## P42/mnm IrO2(110) on I4/mmm WSi2(001)
r²SCAN+rVV10 results
work of separation: 4.20 J/m²
shortest distance across: 1.64 Å
contact potential: 1.49 eV

## Ba₃P₂O₈(011̄5) on hexagonal CdSe(101̄0)
r²SCAN+rVV10 with HSE06 band edges results
valence offset (film less substrate): -2.11 eV
conduction offset (film less substrate): 3.49 eV

## NiSi₀.₅Ge₀.₅(010)//Si₀.₅Ge₀.₅(001) interface, As on Ge/Si site, 1.62×10¹⁴ per cm²
r2SCAN meta-GGA results
remark: a nearly equal site gives another shift; the reference site may not be converged; an idealized interface; this method failed its lab check
segregation energy (from the interior of Si0.5Ge0.5): -0.67 eV
segregation energy (from the interior of NiSi0.5Ge0.5): -0.27 eV
partition energy (inside NiSi0.5Ge0.5 less inside Si0.5Ge0.5): -0.40 eV

## tetragonal ZrO₂(100) on a hexagonal GaN(112̄0) substrate
r²SCAN+rVV10 results
work of separation: 1.46 J/m²
shortest distance across: 1.90 Å
interface dipole: -1.67 eV

## bilayer with PdSe₂ on top of PtS₂
r²SCAN+rVV10 results
binding energy: 15.21 meV/Å²
spacing: 3.204 Å
interface dipole: -0.122 eV

## P213 PtAl(100) on Cmcm InPO4(011)
r²SCAN+rVV10 with HSE06 band edges results
remark: this method failed a lab check: a barrier's change between two metals on one substrate
electron barrier: 1.41 eV
hole barrier: 3.12 eV

## Pt substituting for Ni at the NiSi₂(110)/Si(110) interface, 1.59×10¹⁴ per cm²
HSE06 hybrid DFT results
remark: another sort of site lies lower; an idealized interface; the same calculation in r2SCAN failed its lab check
energy relative to the main interface site (in place of Si, in the first atomic layer of Si): 0.03 eV
energy relative to the main interface site (in place of Ni, in the first atomic layer of NiSi2): 0.00 eV
energy relative to the main interface site (in place of Ni, in the interior of NiSi2): 0.30 eV

## BaF₂(111) on a TiC(100) substrate
r²SCAN+rVV10 results
remark: an idealized interface; this method failed its lab check
inverse interface capacitance with frozen ions: 1.8 m²/F
added equivalent oxide thickness with frozen ions: 0.6 Å